DFT results

We ran r2SCAN meta-GGA on FeB-type HfSi and found that its electronic DOS in a window of about ±0.4 eV centered on the Fermi energy is 0.255 states/eV per atom.
When In3Pt2 in No. 12 is calculated with DFT-LDA, the electronic DOS in a window of about ±0.4 eV centered on the Fermi energy is 0.249 states/eV per atom.
We ran r2SCAN meta-GGA on KF2 in No. 139 (remark: doubtful: the average over energy may be far from the value at the Fermi level itself, and can even change the other way) and found that its electronic DOS in a window of about ±0.4 eV centered on the Fermi energy is 0.890 states/eV per atom.
When Ti2AlN in No. 160 is calculated with optB86b-vdW, the electronic DOS in a window of about ±0.4 eV centered on the Fermi energy is 0.460 states/eV per atom.
When CaHfSb2 in Cm is calculated with HSE06 hybrid DFT, the electronic DOS in a window of about ±0.4 eV centered on the Fermi energy is 0.193 states/eV per atom.
When NbV2 in No. 141 is calculated with r2SCAN meta-GGA, the electronic DOS in a window of about ±0.4 eV centered on the Fermi energy is 1.307 states/eV per atom.
When C2NbMo3 in No. 164 is calculated with DFT (PBEsol), the electronic DOS in a window of about ±0.4 eV centered on the Fermi energy is 0.447 states/eV per atom, the G_VRH is 153.9 GPa, the aggregate Young's modulus Y (VRH) is 389.1 GPa, the elastic stiffness coefficient c11 is 507.9 GPa, the elastic stiffness coefficient c12 is 131.4 GPa and the elastic stiffness coefficient c13 is 178.4 GPa.
We ran r2SCAN meta-GGA on Mg3Cu3S4Te2 in P3m1 (at 2 GPa) and found that its electronic DOS in a window of about ±0.4 eV centered on the Fermi energy is 0.548 states/eV per atom.
We ran optB86b-vdW on HfZrTiN3 in No. 187 and found that its electronic DOS in a window of about ±0.4 eV centered on the Fermi energy is 0.295 states/eV per atom.
When CNb2 in No. 164 is calculated with BEEF-vdW, the electronic DOS in a window of about ±0.4 eV centered on the Fermi energy is 0.513 states/eV per atom.
When ScTi in No. 51 is calculated with r²SCAN-L, the electronic DOS in a window of about ±0.4 eV centered on the Fermi energy is 1.454 states/eV per atom.
We ran HSEsol on Ta2Nb2Mo3Pt in Pmmm and found that its electronic DOS in a window of about ±0.4 eV centered on the Fermi energy is 0.463 states/eV per atom, its G_VRH is 107.4 GPa, its aggregate Young's modulus Y (VRH) is 283.2 GPa, its maximum zone-centre phonon frequency ω_max of the modelled cell is 264.2 cm⁻¹, its νH is 0.318 and its longitudinal wave velocity of the polycrystalline aggregate is 5.516 km s⁻¹.
When Hf6ZrTiPd4 in I4mm is calculated with HSE03, the electronic DOS in a window of about ±0.4 eV centered on the Fermi energy is 0.587 states/eV per atom and the E_mix (ref. Hf3TiPd2 and Hf3ZrPd2, both P4mm) is 5.627 meV atom⁻¹.
When Ba6NaCd2In3 in Immm (+2% biaxial strain in the (010) plane) is calculated with N12, the electronic DOS in a window of about ±0.4 eV centered on the Fermi energy is 0.843 states/eV per atom, the strain-induced change in total energy is 2.940 meV atom⁻¹ and the ⟨σ∥⟩ (tension positive) is 0.597 GPa.
When Ta2Sn2S7Se in P3m1 (+1.5% uniaxial strain along [11-20]) is calculated with rVV10, the electronic DOS in a window of about ±0.4 eV centered on the Fermi energy is 0.357 states/eV per atom, the strain-induced change in total energy is 1.761 meV atom⁻¹ and the tension-positive uniaxial stress is 1.673 GPa.
When WPt2Ni in No. 123 is calculated with WC, the electronic DOS in a window of about ±0.4 eV centered on the Fermi energy is 1.349 states/eV per atom.